Computed values

With r2SCAN on HSE06 geometries, we obtain for a nearest-neighbor Ge_{Si}–N_{O} pair in quartz (silicon dioxide) [P3₂21] (charge +1, spin 1, about C1 symmetry, nucleus: O with 2 Si at 1.58 to 1.63 Å, 2.65 Å from the atom with the most spin) an electric quadrupole interaction constant eQV_zz/h of O-17 of -4.64 MHz and a site spin magnetisation (Voronoi-cell integration) of 0.038 electrons.